Simulation summary

Sc₂Nb₂O₇ in C2/m, No. 12 by DFT-HSE06 → isotropic shear modulus μ (Hill approximation) 56.60 GPa, modulus of elasticity (Hill average) 150.8 GPa, maximum phonon frequency at Γ (simulation cell) 802.6 cm-1, Poisson's ratio (Hill) 0.332, longitudinal acoustic velocity (polycrystalline average) 7.236 km/s, polycrystalline transverse sound velocity 3.631 km/s